{"formula": "OH-terminated α-cristobalite SiO2(101) with 4.9 single Si-OH groups per nm²", "case": "band of the O-H stretch of hydrogen-bonded OH bonded to Si (one mode per cell) at the reacting site after the step O-H* + HfCp2Cl2 → O-Hf(C5H5)2Cl* + HCl, cell area 1.6 nm²", "xc": "GGA-PBEsol", "remark": "the product may have lower forms", "mean length of the bonds involved in the stretch [angstrom]": 0.989}